Simulation summary

## amorphous phase of InGaZnO4 (270 K/ps quench), O atom (bonded to 1 In, 1 Ga and 1 Zn; 3.97 Å from the defect) at interstitial H (charge -1; as a hydroxyl; nearest metals Zn at 2.6 Å, In at 2.7 Å, In at 2.7 Å, In at 2.7 Å and In at 2.9 Å)
LAK on r²SCAN geometries results
remark: such values missed their lab check; a learned potential made the glass; it may ionize in a larger cell; metals trap two of the electrons, and in HSE06 such forms are almost never as stable as charge +1
nuclear quadrupole coupling constant C_Q of ¹⁷O: -4.71 MHz

## 3-layer stack of BN in Ab Bc Ab stacking, sites lettered from the bottom, anions in capitals
HSE06 on r²SCAN+rVV10 geometries results
remark: not checked against measurements
calculated band gap Eg: 5.7 eV

## the gas-phase dissociative electron attachment e⁻ + GeH2(SMe2) → GeH(SMe2)⁻ (as loosely held pieces) + H
CCSD(T)//ωB97X-D3(BJ) results
remark: not checked against measurements
thermochemical threshold at 0 K: 2.45 eV

## low quartz (SiO2), Os-for-Si substitution, net spin 0 μB at charge 0 and 1 μB at charge -1, in a metastable form at charge -1
HISS results
remark: the spin is unsure; a lower electronic state was found
ΔQ (0/-1): 5.93 amu^½ Å
maximum displacement of any atom between the q = 0 and q = -1 geometries: 0.55 Å

## reaction Ti(N(CH3)2)3Cp(g) + 3 Al(C2H5)3(g) → Al3Ti(s) + 3 CH3NCH2(g) + 23/2 C2H4(g) + 7/2 H2(g)
rev-vdW-DF2 results
remark: this method missed its lab check, putting depositions too far uphill
electronic energy of reaction: 12.20 eV
ΔG at 200 °C with each gas at 1 bar: 1.53 eV
ΔG at 300 °C with each gas at 1 bar: -0.40 eV
ΔG at 400 °C with each gas at 1 bar: -2.30 eV

## *CH3 → *CH2 + *H over Ru(0001)
rev-vdW-DF2 results
remark: this method missed its lab check
activation energy from the adsorbed reactant: 0.44 eV

## C (P63/mmc), graphitic structure, in tension along [0001], other stresses relaxed
r²SCAN+rVV10 results
E (small strain): 42 GPa

## CHCO(ads) on Mo(110)
RPBE//rev-vdW-DF2 results
remark: the same calculation in rev-vdW-DF2 missed its lab check
reaction energy to form it from the gases CH4, H2O and H2: 2.09 eV